## Ni3Zn3Ga (R-3m)
DFT-HSE06 results
mean atomic volume: 13.2 Å3/atom

## WHfO4 (Imm2), on the lattice of WTiO4
DFT-r2SCAN results
lowest optical phonon frequency at Γ (imaginary shown as negative): -114.6 cm⁻¹

## zirconium carbosulfide MAX phase
rSCAN results
density of states within about 0.2 eV of the Fermi energy: 0.213 states/eV per atom

## PtCu (Pmma)
mBEEF results
density of states within about 0.2 eV of the Fermi energy: 0.885 states/eV per atom
average electron speed at the Fermi level: 3.315 10⁵ m/s

## SnSiGe2 (P3m1), under uniaxial strain of +4.5% in the [1-100] direction
DFT-HSE06 results
mean atomic volume: 25.6 Å3/atom

## ZnPSeS2 (C2/m)
HSE06+D3 results
lowest optical phonon frequency at Γ (imaginary shown as negative): 52.51 cm⁻¹

## Al4PAsSb2 (P-4m2)
DFT (LDA) results
remark: without LO-TO splitting
highest optical phonon frequency at Γ: 397 cm⁻¹

## In3GaAs4 (P-4m2)
vdW-DF2 results
mean atomic volume: 30.8 Å3/atom

## K2TiH6 (P-62m)
DFT-r2SCAN results
remark: doubtful: two programs disagree under PBEsol; without LO-TO splitting
highest optical phonon frequency at Γ: 1440 cm⁻¹

## Hf3Ga5 (Pmmm)
DFT-PBEsol results
remark: without LO-TO splitting
highest optical phonon frequency at Γ: 217 cm⁻¹

## ScAuCu (Cmcm)
PET-OMat-S (machine-learned potential) results
remark: without LO-TO splitting
highest optical phonon frequency at Γ: 216 cm⁻¹

## Mg3SSeTe (Imm2)
DFT-PBEsol results
remark: doubtful
reciprocal of the direction-averaged inverse hole effective mass: 0.706 m_e

## chlorine trifluoride (Cmc2_1)
rVV10 results
crystal density: 2.607 g/cc
nearest-neighbor distance averaged over all atoms: 1.738 Å
lattice parameter a: 5.316 Å
length of lattice vector b: 7.292 Å
length of lattice vector c: 6.075 Å
mean distance between the chlorine site and the 2 closest atoms: 1.696 Å
experiment: ClF3 (solid, Pnma): density = 2.53 g/cm³ (153 K)

## BaCaZn2Ag2 (P-3m1)
r²SCAN+SOC results
heat of formation: -0.27 eV atom⁻¹

## RbBrCl2 (R-3m)
DFT (LDA) results
C13: 8.04 GPa
C33: 54.85 GPa
C44: 7.56 GPa
Poisson's ratio (Voigt–Reuss–Hill average): 0.318
polycrystalline longitudinal elastic wave velocity v_l: 3.049 km s⁻¹
transverse elastic wave velocity in the polycrystal: 1.575 km s⁻¹

## In3SbSe2 (I4/mmm), under uniaxial strain of +1.6% in the [110] direction
r²SCAN-L results
mean atomic volume: 26.7 Å3/atom

## K2HgSe2 (I4/mmm)
SOGGA11 results
remark: doubtful: it includes the strain energy of another functional's geometry
heat of formation: -0.75 eV atom⁻¹

## titanium trialuminide (Fmmm)
DFT-PBEsol results
density of states within about 0.4 eV of the Fermi energy: 0.461 states/eV per atom

## CdZn5S4Se2 (P3m1)
DFT-HSE06 results
calculated E_gap: 2.50 eV

## rock-salt lead selenide, -3.6% strain along the [111] axis, no transverse cell relaxation
DFT-HSE06 results
lowest optical phonon frequency at Γ (imaginary shown as negative): 44.55 cm⁻¹

## SrSn2Ge2 (P-3m1)
DFT-r2SCAN results
lattice parameter a: 4.824 Å
length of lattice vector c: 6.972 Å
crystal density: 5.557 g/cc
nearest-neighbor distance averaged over all atoms: 2.840 Å

## Sr2CuZn (R3m)
PET-MAD-S 1.6 (machine-learned potential) results
remark: without LO-TO splitting
highest optical phonon frequency at Γ: 168 cm⁻¹

## MnP-type WP (Pnma)
DFT-HSE06 results
density of states within about 0.2 eV of the Fermi energy: 0.287 states/eV per atom

## scandium monosulfide (P6_3/mmc)
WC results
density of states within about 0.4 eV of the Fermi energy: 0.639 states/eV per atom

## BaIrH6 (R-3m)
SevenNet-0 (machine-learned potential) results
heat of formation: -0.40 eV atom⁻¹

## Pt2CuAl (I4/mmm)
DFT-r2SCAN results
lowest optical phonon frequency at Γ (imaginary shown as negative): 95.45 cm⁻¹

## La2NiO2 (I4/mmm)
DFT-PBEsol results
mean atomic volume: 19.5 Å3/atom

## Pt4Pd6LiAu (I4/mmm)
DFT (LDA) results
remark: doubtful: it includes the strain energy of another functional's geometry
heat of formation: -0.10 eV atom⁻¹

## W2Mo4RuAg (Pmmm)
optPBE-vdW results
heat of formation: 0.27 eV atom⁻¹

## barium disulfide (I4/mcm), +1.5% equibiaxial strain in (001)
DFT-r2SCAN results
calculated minimum direct energy gap: 2.273 eV

## PdP2O6 (Pmna), under uniaxial strain of +1.5% in the [100] direction
DFT-PBEsol results
lowest optical phonon frequency at Γ (imaginary shown as negative): 47.33 cm⁻¹

## 2H-tungsten ditelluride, under uniaxial strain of +1.6% in the [0001] direction
r²SCAN+rVV10 results
strain energy: 0.799 meV/atom
uniaxial stress (tension positive): 0.598 GPa